DFT results

## Br1 Rb1 in F$\bar{4}$3m
DFT-PBEsol results
theoretical smallest direct gap: 4.268 eV
experiment: Br1 Rb1 (rocksalt, Fm-3m): band gap 7.4 eV

## Bi3 In1 Se3 Te3, nanosheet
DFT-HSE06 results
electron affinity: 4.72 eV

## As1 In2 P1 in P$\bar{4}$m2
revTPSS results
theoretical band gap: 0.27 eV

## O6 Ru1 Sr2 Ti1 in P4/mmm, at 4 GPa
DFT-PBE results
volume: 12.0 Å³ per atom

## 21R-SiC, +3% strain applied along the [0001] axis
non-SCC DFTB (tight binding) results
energy relative to the unstrained cell: 10.13 meV/atom
uniaxial stress, positive in tension: 6.474 GPa

## Ge3 Si5 in Pm
PET-OMAD-S (machine-learned potential) results
volume: 20.9 Å³ per atom

## tetragonal ZrOS, +1% strain applied along the [110] axis
GW (G0W0@PBE) results
theoretical smallest direct gap: 1.556 eV

## Hf1 O8 Ti1 Zr2 in P$\bar{1}$, (001)-plane biaxial strain: +1.5%
DFT-r2SCAN results
energy relative to the unstrained cell: 5.621 meV/atom
mean in-plane stress, positive in tension: 5.117 GPa

## Ge2 S2 Se1 Te1, nanosheet, biaxially strained in plane by -1.6%
DFT-r2SCAN results
remark: doubtful
work function: 4.71 eV

## S3 Se5 Sn4 in Cm
DFT (LDA) results
theoretical smallest direct gap: 0.555 eV

## Co8 Nb3 Ta1 in R3m, (0001)-plane biaxial strain: -1.5%
DFT-PBEsol results
density of states within about 0.4 eV of the Fermi level: 1.451 states/eV per atom
energy relative to the unstrained cell: 9.052 meV/atom
mean in-plane stress, positive in tension: -8.188 GPa

## zinc-blende AlAs in F-43m, -1.5% biaxial strain in the (110) plane
DFT-PBEsol results
theoretical smallest direct gap: 1.936 eV
experiment: unstrained AlAs (F-43m): smallest direct gap 3.0 eV (approximate)

## F4 K1 Mg1 Na1 in I4mm, -3.6% equibiaxial strain in (001), other strain components zero
DFT-PBEsol results
energy relative to the unstrained cell: 18.62 meV/atom
mean in-plane stress, positive in tension: -6.056 GPa

## CuCdSn2O6 in R3
DFT-PBEsol results
remark: doubtful: the run may have ended in a false, metastable or unconverged electronic or spin state
net moment: 0.00 μB per atom

## Fe1 Ni1 Pt2 in P4/mmm, ε = +2% along [001], all other strain components zero
revPBE results
net moment: 1.19 μB per atom

## B2 ZnRh
optB88-vdW results
volume: 13.8 Å³ per atom